Simulation summary

ZrPd9Te2 in P4/mmm | r2SCAN | tellurium 5p occupation number per atom 3.9 | DOS-weighted average of E − EF over occupied Te 5p states -4.89 eV
Fe2NbSi in Fm-3m | r2SCAN | elastic constant C11 325 GPa | elastic constant C12 133 GPa | elastic constant C44 112 GPa
BiIn3S4 in Cc | r2SCAN+rVV10 | EFG Vzz (Bi) 89.7 ×10²¹ V/m² | electric field gradient asymmetry η at the bismuth nucleus 0.74 | absolute value of eQV_zz/h at the bismuth nucleus 915 MHz | maximum bismuth nuclear quadrupole resonance (NQR) frequency 145 MHz
trigonal Ba2SrBiO6 in P-31c, no. 163 | r2SCAN | resistivity–mean free path product along the worst axis 122 ×10⁻¹⁶ Ω m² | spin polarization P of the electric current -100 %
triclinic C18H15FN2O2 in P-1, no. 2 | r2SCAN | r2SCAN gap without SOC 3.09 eV
monoclinic HfZrTiNi2Pd2As4 in Pm, no. 6 | r2SCAN | density of states at the Fermi level with spin-orbit coupling 0.11 per eV per atom
monoclinic AgGeTaO5 in C2/c, no. 15 | HSE06 | computed Eg 3.96 eV
trigonal Hg2PaF6 in P-31m, no. 162 | r2SCAN | E_form -2.96 eV/atom
triclinic C12H14ClN3 in P-1, no. 2 | r2SCAN+rVV10 | energy spacing of the two uppermost valence bands 0.07 eV
cubic ordered Ta0.5Nb0.5Fe2 in F-43m, no. 216 | r2SCAN+SOC | Ta orbital magnetic moment (spin quantization axis along a) 0.016 Bohr magnetons | Nb orbital magnetic moment (spin quantization axis along a) -0.016 Bohr magnetons | Fe orbital magnetic moment (spin quantization axis along a) 0.045 Bohr magnetons
rhombohedral HgMnI2 in R-3m, no. 166 | r2SCAN+U+rVV10 shifted to the HSE06 gap | refractive index for 589 nm light polarised normal to the c axis 2.44 | refractive index at 589 nm for light polarized along c 2.47
monoclinic Ca2CeTaN4 in P2/m, no. 10 | r2SCAN | mean Bader charge on calcium atoms 1.41 e | mean Bader charge on cerium atoms 1.86 e | mean Bader charge on tantalum atoms 2.42 e | mean Bader charge on nitrogen atoms -1.77 e
tetragonal Ca2Ni3ZnSi4 in P-4m2, no. 115 | r2SCAN | CIE L* 76 | CIELAB a* 1 | CIELAB b* 9 | colour coordinate C* (CIELAB) 9
CaIrGeSi2 in I4mm | r2SCAN | EFG Vzz (Ca) 0.72 ×10²¹ V/m² | electric field gradient asymmetry η at the calcium nucleus 0.00 | absolute value of eQV_zz/h at the calcium nucleus 0.707 MHz | maximum calcium nuclear quadrupole resonance (NQR) frequency 0.151 MHz | EFG Vzz (Ge) -9.61 ×10²¹ V/m² | electric field gradient asymmetry η at the germanium nucleus 0.00
triclinic C2H7N4SBr in P-1, no. 2 | r2SCAN+rVV10 | electron effective mass along a direction 7° from [100] 4.2 m0 | effective electron mass at 7° to the b* axis 7.7 m0 | effective mass of electrons at an angle of 3° to the normal of the ab plane 15 m0
monoclinic YSnF7 in P2_1, no. 4 | r2SCAN+SOC | valence-band spin splitting Δv 1 meV | spin-splitting energy ΔE (CB) 0.00 meV